Simulation summary

r2SCAN+rVV10 run on (101) surface of α-cristobalite SiO2 with 4.9 Q³ silanols per nm², reaction O-GaEt2* + H2O2 → O-GaEt(OOH)* + C2H6 (co-reactant's ligand exchange; following O-H* + GaEt3 → O-GaEt2* + C2H6; the grafted Ga is bonded to one O and one OH of the surface), lateral cell size 1.63 nm² finished: energy of the slab's highest occupied state with respect to vacuum prior to reaction = -6.14 eV, slab LUMO energy relative to vacuum before the reaction step = -1.47 eV, Δμz per cell at the TS relative to the surface before reaction (z along the outward normal) = 0.21 e Å
r2SCAN+rVV10 run on Si(110), with one H on each top Si atom, reaction Si-H* + Ti(NMe2)4 → Si-Ti(NMe2)3* + HNMe2 (ligand exchange on a hydrogen-ended surface), 1.25 nm² cell (remark: its k-points omit Γ, so the gap may be too wide) finished: energy of the slab's highest occupied state with respect to vacuum prior to reaction = -5.31 eV, slab LUMO energy relative to vacuum before the reaction step = -3.23 eV, ε_HOMO of the product slab relative to the vacuum level after removal of any volatile product = -4.28 eV, vacuum-aligned lowest empty level of the slab after reaction and purge of any gaseous product = -2.25 eV
r2SCAN+rVV10 run on β-Si3N4(0001) with 6.0 NH2 and 6.0 NH per nm², reaction N-H* + SnMe4 → N-SnMe3* + CH4 (first ligand exchange), 1.50 nm² cell finished: ε_HOMO of the product slab relative to the vacuum level after removal of any volatile product = -4.28 eV, vacuum-aligned lowest empty level of the slab after reaction and purge of any gaseous product = -0.69 eV, change in outward dipole moment per cell from the pre-reaction to the post-reaction surface (any gaseous product removed) = -0.03 e Å